* trinickel diarsenide (Ni3As2) (No. 72): DFT (r2SCAN) ρλ product along the least favorable axis 15.8 ×10⁻¹⁶ Ω m²
* TiRh5As (No. 123): DFT (r2SCAN) ρλ product along the least favorable axis 13.0 ×10⁻¹⁶ Ω m²
* ZrVCu (Amm2): DFT (r2SCAN) ρλ product along the least favorable axis 23.0 ×10⁻¹⁶ Ω m², current spin polarisation P -15 %
* ThGa2 (No. 191): DFT (r2SCAN) ρλ product along the least favorable axis 44.0 ×10⁻¹⁶ Ω m²
* Pd4AgTe (No. 11): DFT (r2SCAN) ρλ product along the least favorable axis 24.8 ×10⁻¹⁶ Ω m²
* Ba2SrYS4 (P2/m): r2SCAN+rVV10 ρλ product along the least favorable axis 35.4 ×10⁻¹⁶ Ω m²
* NiAu3 (No. 139): DFT (r2SCAN) ρλ product along the least favorable axis 11.8 ×10⁻¹⁶ Ω m²
* La2ScMgO (No. 123): DFT (r2SCAN) ρλ product along the least favorable axis 17.8 ×10⁻¹⁶ Ω m²
* SrCoSi (No. 129): r2SCAN+rVV10 ρλ product along the least favorable axis 21.9 ×10⁻¹⁶ Ω m²
* BaRuAuP (P4/nmm): DFT (r2SCAN) ρλ product along the least favorable axis 61.9 ×10⁻¹⁶ Ω m²
* Ba3Sr2Au3 (Cm): DFT (r2SCAN) ρλ product along the least favorable axis 89.7 ×10⁻¹⁶ Ω m²
* Sc3RhIn2Al3 (No. 189): DFT (r2SCAN) ρλ product along the least favorable axis 25.5 ×10⁻¹⁶ Ω m²